DFT results

Calculations on the reaction Cu(Me-amd)* + O* → Cu(CH3NC(CH3)NCH2)* + OH* on Cu(111) (Me-amd: N,N'-dimethylacetamidinate) with r2SCAN+rVV10//rev-vdW-DF2 (remark: the same calculation in rev-vdW-DF2 missed its lab check) yield an Ea relative to separately adsorbed reactants of 0.95 eV.
With rev-vdW-DF2, we obtain for the reaction Ru(MeCp)* + O* → Ru* + cyclo[C(CH3)(O)CHCHCHCH]* on Ru(0001) (remark: this method missed its lab check; only an estimate, as no saddle converged) an Ea relative to separately adsorbed reactants of 1.64 eV.
With optB88-vdW//rev-vdW-DF2, we obtain for Al(C2H5)* + H* → C2H6* + Al* on RuAl(100) (Al termination) (remark: the same calculation in rev-vdW-DF2 missed its lab check; a lower minimum lies just before the saddle) an Ea relative to separately adsorbed reactants of 1.42 eV.
Calculations on WO2Cl2* + SiH3* → WO2Cl* + SiH3Cl* on W(110) with RPBE//rev-vdW-DF2 (remark: a pose with a barely broken bond is lower) yield an Ea relative to separately adsorbed reactants of 0.94 eV.
Calculations on HCOOH* + I* → HCOO* + HI* on Mo(321) with rev-vdW-DF2 (remark: this method missed its lab check) yield an Ea relative to separately adsorbed reactants of 1.25 eV.
Calculations on the reaction Ta(CH3)3Cl2* + Al(CH3)2* → Ta(CH3)3Cl* + Al(CH3)2Cl* on Al-terminated Al3Ta(110) with optB88-vdW//rev-vdW-DF2 (remark: the same calculation in rev-vdW-DF2 missed its lab check; an adsorbed state has a lower form, perhaps behind a barrier; only an estimate, as no saddle converged) yield an Ea relative to separately adsorbed reactants of 0.40 eV.
With RPBE//rev-vdW-DF2, we obtain for CH2C* + O* → CHC* + OH* on Ir(111) an Ea relative to separately adsorbed reactants of 1.65 eV.
Calculations on the reaction (MeCp)* + O* → cyclo[C(CH2)CHCHCHCH]* + OH* on Rh(111) with r2SCAN+rVV10//rev-vdW-DF2 (remark: the same calculation in rev-vdW-DF2 missed its lab check; the barrier may be too low, as DFT didn't follow the whole path; the slab's lower magnetic state isn't used) yield an Ea relative to separately adsorbed reactants of 1.16 eV.
With RPBE//rev-vdW-DF2, we obtain for TiCpCl3 dechlorination (TiCpCl3* + AlCl3* → TiCpCl2* + AlCl4*) on the Al termination of γ-TiAl(110) (remark: may include the slab's own magnetism; DFT didn't follow the whole path; further bonds break past the saddle) an Ea relative to separately adsorbed reactants of 0.96 eV.
Calculations on the reaction Ta(N(CH3)2)4N* + H* → Ta(N(CH3)2)3N* + HN(CH3)2* on N-terminated ε-TaN(10-11) with rev-vdW-DF2 (remark: this method missed its lab check) yield an Ea relative to separately adsorbed reactants of 2.23 eV.
Calculations on the reaction MoI4* + SiI3* → MoI3* + SiI4* on the Si-terminated tetragonal MoSi2(112) surface with r2SCAN+rVV10//rev-vdW-DF2 (remark: the same calculation in rev-vdW-DF2 missed its lab check; close to its periodic image, so may depend on the cell's size; only an estimate, as no saddle converged) yield an Ea relative to separately adsorbed reactants of 1.02 eV.
Calculations on the reaction CuI* + H* → Cu* + HI* on Al-terminated θ-CuAl2(001) with r2SCAN+rVV10//rev-vdW-DF2 (remark: the same calculation in rev-vdW-DF2 missed its lab check; a lower path, on which other bonds change too, may exist; only an estimate, as no saddle converged) yield an Ea relative to separately adsorbed reactants of 1.99 eV.